Within r2SCAN+U+rVV10, K4Fe3Cl12 in I4/m is found to have an energy of formation of -1.6 eV/atom.
cubic ZnAu2Mn in No. 225 was studied in DFT-PBE, where its density equals 13.11 g/cm³, its energy above competing phases equals 18 meV/atom, its cohesive energy equals 2.91 eV/atom and its states at Fermi level equals 0.43 per eV per atom.